Computed values

RPBE gives half-Heusler NiZnSb (remark: not checked against measurements) a squared Drude plasma energy of 38.9 eV².
r²SCAN gives Ru2B3 in #194 (remark: not checked against measurements) an aa component of the squared intraband plasma frequency, (ħω_p,aa)² of 26.9 eV² and a (ħω_p,c)² of 18.4 eV².
r²SCAN predicts that B2 ScRu in Pm-3m (remark: not checked against measurements) has a squared Drude plasma energy of 57.7 eV².
GGA-PBEsol gives 9R metallic lithium (remark: not checked against measurements) an aa component of the squared intraband plasma frequency, (ħω_p,aa)² of 41.6 eV² and a (ħω_p,c)² of 43.9 eV².
r2SCAN + spin-orbit coupling predicts that LiPdIn2 in #225 (remark: not checked against measurements) has a squared Drude plasma energy of 48.0 eV².
r²SCAN gives TaPd2 in #71 (remark: not checked against measurements) an aa component of the squared intraband plasma frequency, (ħω_p,aa)² of 41.7 eV², a square of the intraband plasma energy along the b axis of 36.5 eV² and a (ħω_p,c)² of 14.7 eV².
r²SCAN predicts that Rh2Si in Pnma (remark: not checked against measurements) has an aa component of the squared intraband plasma frequency, (ħω_p,aa)² of 8.76 eV², a square of the intraband plasma energy along the b axis of 8.26 eV² and a (ħω_p,c)² of 12.4 eV².
GGA-PBEsol gives purple plague (AuAl2) in #225 (remark: not checked against measurements) a squared Drude plasma energy of 58.4 eV².
GGA-PBEsol gives Mo3B2 in #127 (remark: not checked against measurements) an aa component of the squared intraband plasma frequency, (ħω_p,aa)² of 36.4 eV² and a (ħω_p,c)² of 23.8 eV².
GGA-PBEsol gives B19 MoIr in Pmma (remark: not checked against measurements) an aa component of the squared intraband plasma frequency, (ħω_p,aa)² of 50.8 eV², a square of the intraband plasma energy along the b axis of 51.6 eV² and a (ħω_p,c)² of 42.6 eV².
GGA-PBEsol predicts that CaNi2P2 in I4/mmm (remark: not checked against measurements) has an aa component of the squared intraband plasma frequency, (ħω_p,aa)² of 18.6 eV² and a (ħω_p,c)² of 29.0 eV².
r2SCAN + spin-orbit coupling gives γ2′-AuCd (remark: not checked against measurements) an aa component of the squared intraband plasma frequency, (ħω_p,aa)² of 81.1 eV², a square of the intraband plasma energy along the b axis of 75.1 eV² and a (ħω_p,c)² of 71.9 eV².
RPBE gives ε-NiIn in P6/mmm (remark: not checked against measurements) an aa component of the squared intraband plasma frequency, (ħω_p,aa)² of 7.93 eV² and a (ħω_p,c)² of 53.8 eV².
r2SCAN + spin-orbit coupling predicts that ordered Mg0.5Cd0.5Ag in #225 (remark: not checked against measurements) has a squared Drude plasma energy of 75.8 eV².
r²SCAN gives hcp metallic lead in #194 (remark: not checked against measurements; the lattice has imaginary phonons at 295 K in one or more functionals) an aa component of the squared intraband plasma frequency, (ħω_p,aa)² of 74.9 eV² and a (ħω_p,c)² of 85.0 eV².
r²SCAN predicts that D022 tantalum trialuminide (tetragonal D0_22-ordered, space group I4/mmm (No. 139)) (remark: not checked against measurements) has an aa component of the squared intraband plasma frequency, (ħω_p,aa)² of 3.63 eV² and a (ħω_p,c)² of 3.89 eV².
GGA-PBEsol predicts that NiCuSb2 in #164 (remark: not checked against measurements) has an aa component of the squared intraband plasma frequency, (ħω_p,aa)² of 46.0 eV² and a (ħω_p,c)² of 28.2 eV².
RPBE predicts that NbS in P-6m2 (remark: not checked against measurements) has an aa component of the squared intraband plasma frequency, (ħω_p,aa)² of 28.7 eV² and a (ħω_p,c)² of 48.5 eV².
r²SCAN predicts that WRh3 in #194 (remark: not checked against measurements) has an aa component of the squared intraband plasma frequency, (ħω_p,aa)² of 18.9 eV² and a (ħω_p,c)² of 23.6 eV².
RPBE gives L21 Pd2ScAl (remark: not checked against measurements; the lattice has imaginary phonons at 295 K in one or more functionals) a squared Drude plasma energy of 32.0 eV².
RPBE predicts that B2 TiRe (remark: not checked against measurements) has a squared Drude plasma energy of 55.8 eV².
r²SCAN gives ScRu2 in P63/mmc (remark: not checked against measurements) an aa component of the squared intraband plasma frequency, (ħω_p,aa)² of 13.6 eV² and a (ħω_p,c)² of 23.9 eV².
r2SCAN + spin-orbit coupling gives LiBi in P4/mmm (remark: not checked against measurements) an aa component of the squared intraband plasma frequency, (ħω_p,aa)² of 62.2 eV² and a (ħω_p,c)² of 19.8 eV².
r²SCAN gives L12 NbZn3 in Pm-3m (remark: not checked against measurements) a squared Drude plasma energy of 21.2 eV².
r²SCAN predicts that theta-CuGa2 (remark: not checked against measurements) has an aa component of the squared intraband plasma frequency, (ħω_p,aa)² of 72.3 eV² and a (ħω_p,c)² of 42.5 eV².
RPBE predicts that CsCl-type CuBe (remark: not checked against measurements) has a squared Drude plasma energy of 86.1 eV².
r2SCAN + spin-orbit coupling predicts that SrPd5 in #191 (remark: not checked against measurements) has an aa component of the squared intraband plasma frequency, (ħω_p,aa)² of 17.3 eV² and a (ħω_p,c)² of 28.0 eV².
GGA-PBEsol predicts that L10 PtCd (remark: not checked against measurements) has an aa component of the squared intraband plasma frequency, (ħω_p,aa)² of 43.8 eV² and a (ħω_p,c)² of 66.9 eV².
r2SCAN + spin-orbit coupling gives LiPt in P-6m2 (remark: not checked against measurements) an aa component of the squared intraband plasma frequency, (ħω_p,aa)² of 57.4 eV² and a (ħω_p,c)² of 9.83 eV².
RPBE predicts that beta-MoB in Cmcm (remark: not checked against measurements) has an aa component of the squared intraband plasma frequency, (ħω_p,aa)² of 35.0 eV², a square of the intraband plasma energy along the b axis of 41.9 eV² and a (ħω_p,c)² of 53.0 eV².
r²SCAN gives D022 TaPd3 in I4/mmm (remark: not checked against measurements) an aa component of the squared intraband plasma frequency, (ħω_p,aa)² of 23.0 eV² and a (ħω_p,c)² of 16.5 eV².
RPBE predicts that Ni3Sn-type MoRh3 (remark: not checked against measurements) has an aa component of the squared intraband plasma frequency, (ħω_p,aa)² of 21.3 eV² and a (ħω_p,c)² of 22.1 eV².